Computed values

formula  system  method  remark  minimum pseudocubic lattice parameter [Å]  second-longest pseudocubic lattice parameter [Å]  largest pseudocubic lattice parameter [Å]
P21/c Hf$_{0.5}$Zr$_{0.5}$O$_2$  clamped to the polar phase's (011) plane at +1% biaxial strain, in its own lowest orientation, one quasi-random Hf16Zr16O64 cell  DFT (LDA)  not checked against measurements  4.934  5.203  5.250